First-principles data

At the DFT (r2SCAN) level, RbAgPtF6 in P312 shows a V/N of 19.3 Å³/atom.